Compound	Symmetry	System	Method	Remark	Result
monoclinic zirconium oxide	-	complex formed by a nitrogen-on-oxygen substitution and a chlorine-on-oxygen substitution (N_O–Cl_O), charge +1, spin 1/2, on the O site with 3 Zr at a mean 2.09 Å and the O site with 3 Zr at a mean 2.09 Å, about C1 symmetry, nucleus: Zr with 6 O at 2.06 to 2.30 Å and 1 N at 2.16 Å, 2.16 Å from the atom with the most spin	r2SCAN on HSE06 geometries	this charge is never the stable one	quadrupole coupling eQVzz/h of ⁹¹Zr -23.4 MHz; net spin on the atom (in its Voronoi cell) 0.004 electrons
hafnium zirconate	#7	complex formed by a tungsten-on-hafnium substitution and a fluorine-on-oxygen substitution (W_Hf–F_O), polar orthorhombic phase, Hf and Zr in alternate (001) planes, charge +1, spin 1, on the O site with 2 Hf and 1 Zr at a mean 2.11 Å, about C1 symmetry, nucleus: Zr with 7 O at 2.03 to 2.29 Å, 3.38 Å from the atom with the most spin	HSE06 hybrid DFT	not checked against measurements	quadrupole coupling eQVzz/h of ⁹¹Zr 22.4 MHz; field-gradient asymmetry η 0.47
ZrSiO4	I41/amd	La on Zr's site, charge +1, spin 1, about C1 symmetry, nucleus: Zr with 8 O at 2.05 to 2.31 Å, 2.11 Å from the atom with the most spin	HSE06 hybrid DFT	the defect's images may have set the spin's place	quadrupole coupling eQVzz/h of ⁹¹Zr -26.3 MHz; field-gradient asymmetry η 0.65; net spin on the atom (in its Voronoi cell) -0.014 electrons; net s spin on the atom (in its PAW sphere) -0.002 electrons; net p spin on the atom (in its PAW sphere) -0.001 electrons; net d spin on the atom (in its PAW sphere) -0.010 electrons
monoclinic hafnium dioxide	#14	complex formed by a zirconium-on-hafnium substitution and a tungsten-on-hafnium substitution (Zr_Hf–W_Hf), charge 0, spin 1, about C1 symmetry, nucleus: Zr with 7 O at 2.04 to 2.27 Å, part of the defect, 3.91 Å from the atom with the most spin	r2SCAN on HSE06 geometries	not checked against measurements	quadrupole coupling eQVzz/h of ⁹¹Zr -26.4 MHz
alpha-Al2O3	R-3c	Ga on Al's site next to Zr on Al's site, charge 0, spin 1/2, about C1 symmetry, nucleus: Zr with 6 O at 2.00 to 2.19 Å, part of the defect and with the most spin	r2SCAN on HSE06 geometries	not checked against measurements; this charge is never the stable one	quadrupole coupling eQVzz/h of ⁹¹Zr -44.5 MHz
diamond (carbon)	-	zirconium on a lattice site (Zr_C), charge +1, spin 1/2, about Cs symmetry, nucleus: Zr with 12 C at 1.90 to 2.65 Å, part of the defect, 1.9 Å from the atom with the most spin	DD-PBE0 on HSE06 geometries	-	quadrupole coupling eQVzz/h of ⁹¹Zr 31.6 MHz; net spin on the atom (in its Voronoi cell) 0.167 electrons